DFT results

In2Cd4ZnS8 in I-4m2, no. 119 by r2SCAN0 (remark: doubtful: it includes the strain energy of another functional's geometry) -> energy of mixing from Zn5In2S8 and Cd5In2S8 in the I-4m2 structure 5.809 meV/atom